Computed values

r²SCAN+rVV10 gives an N atom (in C4H13N2Si; bonded to 2 H and Si; accepting an H bond from N) of the adsorbed product of the step N-SiH2(NHtBu)* + NH2 → N-SiH(NH2)(NHtBu)* + H (earlier: SiH2(NHtBu)2 binds at N-H and loses NHtBu as tBuNH2) on β-Si3N4(0001) (6.0 NH2/nm², 6.0 NH/nm²) (adsorbed at an areal density of 0.67/nm²) (remark: the product may have lower forms) a bond length N-H of 1.01 Å, a bond length N-Si of 1.74 Å, a hydrogen-bond length from H to its acceptor (accepted from N) of 2.34 Å and a height above the adsorbate-free surface's top heavy atom of 2.2 Å. r²SCAN+rVV10 predicts that an N atom (bonded to 2 H and N) of intact adsorbed N2H4 on uncovered (100) face of Si0.5Ge0.5, reconstructed into asymmetric dimers with primitive (2×2) periodicity (adsorbed at an areal density of 0.82/nm²) (remark: one random arrangement of the alloy) has a bond length N-H of 1.02 Å, a bond length N-N of 1.46 Å and a height above the adsorbate-free surface's top heavy atom of 2.1 Å. r²SCAN+rVV10 gives a surface N atom (bonded to H and Al, and to W of the adsorbate; 0.2 Å above the adsorbate-free surface's top heavy atom) beside intact adsorbed WF6 on AlN(10-10) slab with each top Al terminated by a single NH2 and each top N by a single H (adsorbed at an areal density of 1.08/nm²) (remark: at best metastable, as a reacted form is lower; a bond of the surface opens) a bond length N-H of 1.02 Å, a bond length N-Al of 1.86 Å and a bond length N-W (to the adsorbate) of 1.95 Å.